| compound | system | functional | remark | thermodynamic threshold (T = 0 K) [eV] |
|---|---|---|---|---|
| gas-phase dissociative electron attachment e⁻ + BH2(NEt2) → BH(NEt2)⁻ + H | - | PBE0-D3(BJ)//ωB97X-D3(BJ) | not checked against measurements | 4.54 |
| the gas-phase dissociative electron attachment e⁻ + Fe(CO)4 → Fe(CO)3⁻ + CO | - | B2GP-PLYP-D3(BJ)//ωB97X-D3(BJ) | not checked against measurements; a ground state's spin is unsure; spin-contaminated | 0.17 |
| gas-phase electron-impact dissociative ionization e + TaF(NH₂) → TaF⁺ + NH₂ + 2e | - | PBE0-D3(BJ)//ωB97X-D3(BJ) | not checked against measurements; a ground state's spin is unsure | 11.99 |
| I⁺ fragment ion production via e⁻ + ZrI₃ → ZrI₂ + I⁺ + 2e⁻ in the gas phase | - | ωB97M-V//ωB97X-D3(BJ) | not checked against measurements; includes a large, rough spin-orbit shift | 13.92 |
| gas-phase dissociative electron attachment e⁻ + InMeBr2 → InMeBr⁻ + Br | - | CCSD(T)//ωB97X-D3(BJ) | not checked against measurements | 1.19 |
| gas-phase ion-pair formation e⁻ + SeHEt → SeH⁻ + C2H5⁺ + e⁻ | - | CCSD(T)//ωB97X-D3(BJ) | not checked against measurements | 8.58 |
| gas-phase dissociative ionization e⁻ + MoCpBr → MoCp⁺ + Br + 2 e⁻ | - | B2GP-PLYP-D3(BJ)//ωB97X-D3(BJ) | not checked against measurements | 10.54 |
| I⁺ fragment ion production via e⁻ + SnCl₂I₂ → SnCl₂I + I⁺ + 2e⁻ in the gas phase | - | r²SCAN-D4//ωB97X-D3(BJ) | not checked against measurements | 12.64 |
| gas-phase dissociative ionization e⁻ + ZrCp(NH2) → ZrCp⁺ + NH2 + 2 e⁻ | - | ωB97M-V//ωB97X-D3(BJ) | not checked against measurements | 9.77 |
| ZrCl⁻ formation by electron attachment to gas-phase ZrOCl with loss of a neutral oxygen atom | - | ωB97M-V//ωB97X-D3(BJ) | not checked against measurements | 6.65 |
| gas-phase dissociative ionization e⁻ + Si(tBu)Cl2 → Si(tBu)Cl + Cl⁺ + 2 e⁻ | - | r²SCAN-D4//ωB97X-D3(BJ) | not checked against measurements | 16.79 |
| gas-phase dissociative ionization e⁻ + InH2(NEtMe) → InH(NEtMe)⁺ + H + 2 e⁻ | - | ωB97M-V//ωB97X-D3(BJ) | not checked against measurements | 9.29 |
| the gas-phase dissociative ionization e⁻ + C2H5I → C2H5 + I⁺ + 2 e⁻ | parent molecule: iodoethane | CCSD(T)//ωB97X-D3(BJ) | - | 12.57 |
| the gas-phase dissociative ionization e⁻ + In(CH2tBu)Cl2 → InCl2 + CH2tBu⁺ (rearranged) + 2 e⁻ | - | PBE0-D3(BJ)//ωB97X-D3(BJ) | not checked against measurements | 8.96 |
| gas-phase dissociative electron attachment e⁻ + Ta(NtBu)(NEt2) → Ta(NtBu) + NEt2⁻ | - | B2GP-PLYP-D3(BJ)//ωB97X-D3(BJ) | not checked against measurements | 3.22 |
| process e⁻ + C₂H₅Cl → CH₂Cl + CH₃⁻ (dissociative attachment, gas phase) | parent molecule: chloroethane | B2GP-PLYP-D3(BJ)//ωB97X-D3(BJ) | not checked against measurements | 3.73 |